{"compound": "HfCo2Sc", "space_group": "Fm-3m", "method": "r2SCAN meta-GGA", "ΔE_f [eV per atom]": -0.42}
{"compound": "MAX-phase AlTi2N", "system": "+0.5% biaxial strain in the (0001) plane", "method": "DFT (PBEsol)", "remark": "without LO-TO splitting", "highest phonon wavenumber at q = 0 (without LO–TO splitting) [cm⁻¹]": 611}